compound, system, theory, remark, classical turning point at 1000 eV [Å], classical turning point at 3000 eV [Å]
single gas-phase pair of neutral Rb and Rh atoms, "lowest electronic state found, head-on collision, vs. center-of-mass energy", scalar-relativistic CCSD(T), not checked against measurements, 0.659, 0.4689